First-principles data

Q: What does r2SCAN+rVV10 give for an Ir atom occupying a Co lattice site in SrCoRuGe2 [I-4m2, no. 119] (1 out of 5)?
A: The ΔE_sub is -1.05 eV.

Task: estimate the r2SCAN meta-GGA result for neutral Pt on the Ag site (site 2 of 2) in PtPd5Ag4 [P4/mmm, no. 123] (40-atom cell, chemical potentials of the pure elements).
Answer: E_f 0.13 eV

Task: estimate the PET-OMat-S (machine-learned potential) result for SrCa3Pt2Pd [R3m, no. 160].
Answer: speed of sound (shear waves, polycrystal) 1.753 km s⁻¹ and Debye characteristic temperature from elastic data 198.2 K

Task: estimate the GAM result for Pb substituting for Mg in MgSc2Ni [P4/mmm] (1 in 8).
Answer: density of states within about 0.4 eV of the Fermi energy 0.853 states/eV per atom

Task: estimate the r2SCAN meta-GGA result for Ca2Zn2P3 [P-1, no. 2].
Answer: unit-cell edge length a 4.039 Å, unit-cell edge length b 7.859 Å and c 9.322 Å

Task: estimate the HSE06 hybrid DFT result for Li5AuO4 [C2/m, no. 12].
Answer: calculated widest DOS gap near the Fermi level EF 3.900 eV and calculated energy separation between the highest filled and lowest empty states 3.900 eV

Task: estimate the DD-RSH-CAM+SOC result for scheelite-type BaWO4 [I41/a].
Answer: calculated widest DOS gap near the Fermi level EF 8.361 eV and calculated energy separation between the highest filled and lowest empty states 8.361 eV

Q: What does r2SCAN meta-GGA give for Mg3Y3CuZnAl [P-6, no. 174]?
A: The unit-cell edge length a is 7.477 Å and the c is 4.196 Å.